- Co1 Ge2 Nd2 (C2/m, no. 12): DFT (r2SCAN) total magnetization excluding 4f moments 0.00 μB per formula unit
- C12H12CuN10O2 (P21/c, no. 14): r2SCAN+rVV10 net spin moment 0.03 Bohr magnetons per atom
- Be4 O7 W1 (F-43m, no. 216): DFT (r2SCAN) first-neighbor distance r(Be–O) 1.63 Å, first-neighbor distance r(W–O) 1.92 Å
- Cr3 Ge4 Sc2 (P21/c, no. 14): DFT (r2SCAN) first-neighbor distance r(Cr–Ge) 2.51 Å, first-neighbor distance r(Sc–Ge) 2.74 Å